First-principles data

When the etch step (*O)SiF3 + PF3(g) → *OPF2 + SiF4(g) (PF3 breaking the last Si-O back bond; once the site has reacted with 1 HF) on geminal-silanol-terminated α-quartz SiO2(0001) (9.7 OH nm⁻²) (in-plane cell area of 1.44 nm²) is calculated with transition-state theory on RPBE//r2SCAN+rVV10 (remark: r2SCAN+rVV10 missed its lab check on barriers; this method's largest rise lies between other states), the log₁₀[r(1 Torr, 25 °C)/s⁻¹] for reaction from the gas phase (r per free site) is -61.8, the log₁₀[r(1 Torr, 250 °C)/s⁻¹] for reaction from the gas phase (r per free site) is -35.5 and the log₁₀[r(1 Torr, 600 °C)/s⁻¹] for reaction from the gas phase (r per free site) is -21.4.